DFT results

| Compound | Symmetry | Case | Method | Remark | Result |
|---|---|---|---|---|---|
| ScPd | - | (110) slab, film thickness ~9 Å | r2SCAN meta-GGA | - | computed band gap 0.00 eV |
| Hf4NbC5 | C2/m, monoclinic | neutral vacancy on the Hf sublattice (site 1 of 2), periodic cell with 30 atoms | HSE06 hybrid DFT | - | density of states within about 0.4 eV of the Fermi level 0.263 states/eV per atom |
| Hf2WAl3 | R-3m | - | HISS | - | density of states within about 0.4 eV of the Fermi level 0.412 states/eV per atom; shear modulus (Hill average) 114.7 GPa; Young's modulus (Hill average) 278.1 GPa; elastic constant C11 296.3 GPa; elastic constant C12 83.76 GPa; elastic constant C13 95.28 GPa |
| Ti4N2PSb | P-6m2, hexagonal | Se atom occupying a P lattice site, 1 out of 4 | HSE06 hybrid DFT | - | density of states within about 0.4 eV of the Fermi level 0.387 states/eV per atom |
| Na6H2ClF3 | Cm, monoclinic | - | r2SCAN meta-GGA | - | energy of mixing from Na3HF2 and Na3HCl2 in the P-3m1 structure 41.19 meV/atom |
| Ta2Ru5Co | P4/mmm, tetragonal | - | r2SCAN meta-GGA | - | computed band gap 0.00 eV |
| Ru2AgCu3 | Amm2 | - | BLYP | - | density of states within about 0.2 eV of the Fermi level 1.109 states/eV per atom |
| MoIr2 | Pnma | - | GGA-PBEsol | - | energy of formation -0.35 eV/atom |
| rutile ruthenia | - | - | PBEsol+SOC | - | density of states within about 0.4 eV of the Fermi level 0.678 states/eV per atom |
| AuZnGe | F-43m | Ni substituting for Zn, 1 in 8 | r2SCAN meta-GGA | - | substitution energy 0.82 eV |
| dilithium metasilicate | Cmc21, orthorhombic | neutral vacancy on the O sublattice (4-fold site), relative to the pure elements, supercell of 36 atoms | LAK | doubtful: it includes the strain energy of another functional's geometry | defect formation energy 6.27 eV |
| AgC4N3 | Ima2 | - | HISS | - | computed smallest direct gap 5.368 eV; hole mass (harmonic mean over directions) 2.086 m_e |